Simulation summary

When a defect pair of a boron substitutional on germanium and a hydrogen interstitial in zinc blende SiGe [F-43m] (an ordered alloy, charge -1, spin 1/2, about C3v symmetry, nucleus: Si with 4 Ge at 2.39 to 2.41 Å, 3.71 Å from the atom with the most spin, mean of 3 alike) is calculated with DD-PBE0 on HSE06 geometries (remark: this charge is never the stable one; probably depends on the cell's size), the integrated spin magnetization in the atom's Voronoi volume is 0.024 electrons.